Computed values

With HISS, we obtain for a (010) slab of PtSn2 in P21/c, #14 (6.6 Å film) a computed electronic band gap of 0.00 eV.
With hybrid DFT (HSE06), we obtain for a thin (100)-oriented layer of cobalt diselenide (about 9 Å thick, with S for the outermost Se) a computed electronic band gap of 0.00 eV.
Calculations on the (10-10) surface of ScAgSe2 in P-3m1 (16.7 Å film) with hybrid DFT (HSE06) yield a computed electronic band gap of 1.73 eV.
Calculations on AsLa2O2PPt2 in P4mm, #99 with hybrid DFT (HSE06) yield a computed electronic band gap of 0.00 eV.
Calculations on a (100) slab of Ni3Pt4Sn in I4/mmm, #139 (5.8 Å film) with hybrid DFT (HSE06) yield a computed electronic band gap of 0.00 eV.
With r2SCAN+rVV10, we obtain for ordered Ta0.5Nb0.5Sn2 in I422, #97 a computed electronic band gap of 0.00 eV.
Calculations on an atomically thin sheet of Nb2S7Se3Sn3 in Cm, #8 (1 layer) with HSE06+D3(BJ) yield a computed electronic band gap of 0.43 eV.
Calculations on a (101) slab of Pt5Ru in P4/mmm, #123 (8.0 Å film) with HSE12 yield a computed electronic band gap of 0.00 eV.
With MVS, we obtain for a (10-10) slab of IrLaSb in P-62m, #189 (19.4 Å film) a computed electronic band gap of 0.00 eV.
Calculations on an atomically thin sheet of AuPS2 in Pm, #6 (2 layers) with HSE06+D3 yield a computed electronic band gap of 1.45 eV.
Calculations on AuBaF6Fe in C2, #5 with B3LYP yield a computed electronic band gap of 2.82 eV.
With PBEsol+D3, we obtain for the (010) surface of SrTeO4 in P2/c (12.1 Å film) a computed electronic band gap of 1.93 eV.
With hybrid DFT (HSE06), we obtain for Al4La3LuO12 in Im-3m, #229 a computed electronic band gap of 4.83 eV.
With r2SCAN+rVV10+SOC, we obtain for Mo4W5 in C2/m, #12 a computed electronic band gap of 0.00 eV.
With hybrid DFT (HSE06), we obtain for GePb4Si3Sr4 in Pm, #6 a computed electronic band gap of 0.00 eV.
Calculations on CeP4Rh4Y3 in C2, #5 with hybrid DFT (HSE06) yield a computed electronic band gap of 0.00 eV.
With DFT (r2SCAN), we obtain for a (100) slab of ordered GaP0.2Sb0.8 in Imm2, #44 (8.5 Å film) a computed electronic band gap of 0.98 eV.
With DFT (PBEsol), we obtain for HfSr2Te4 in Pbam, #55 a computed electronic band gap of 0.22 eV.
Calculations on Ru2PtNiAl4 in P4/mmm with PBEsol+SOC yield a computed electronic band gap of 0.00 eV.
Calculations on a (100) slab of Cu2Ni5Ti in I4/mmm, #139 (3.6 Å film) with r2SCAN+rVV10 yield a computed electronic band gap of 0.00 eV.
With HISS, we obtain for LaOPb in P4/nmm, #129 a computed electronic band gap of 0.00 eV.
Calculations on Hf2O8TiW in Imm2, #44 with DFT (PBEsol) yield a computed electronic band gap of 0.00 eV.
With hybrid DFT (HSE06), we obtain for AlLa4SbSe2 in P2/m, #10 a computed electronic band gap of 0.00 eV.
With DFT (r2SCAN), we obtain for a thin (100)-oriented layer of Co2Ga2Sr (about 10 Å thick, with Cd for the outermost Ga) (remark: doubtful) a computed electronic band gap of 0.00 eV.
Calculations on the (001) surface of Pd4Ag in Immm (6.9 Å film) with hybrid DFT (HSE06) yield a computed electronic band gap of 0.00 eV.
Calculations on SnVW4 in Amm2, #38 with DFT (r2SCAN) yield a computed electronic band gap of 0.00 eV.
With HSEsol, we obtain for AsPd3Se in C2/m, #12 a computed electronic band gap of 0.00 eV.
With SCAN+rVV10, we obtain for the (100) surface of W4MoSi10 in C2/m (8.3 Å film) a computed electronic band gap of 0.00 eV.
With hybrid DFT (HSE06), we obtain for the (010) surface of SrW2O6 in C2/m (4.4 Å film) a computed electronic band gap of 3.76 eV.
With hybrid DFT (HSE06), we obtain for CuInPd4 in C2/m, #12 a computed electronic band gap of 0.00 eV.
With HSEsol, we obtain for a sheet of FeNiSe4 in C2/m (1 layer) a computed electronic band gap of 0.00 eV.
With hybrid DFT (HSE06), we obtain for a (100) slab of Al2Co2Ti in I4mm, #107 (11.2 Å film) a computed electronic band gap of 0.00 eV.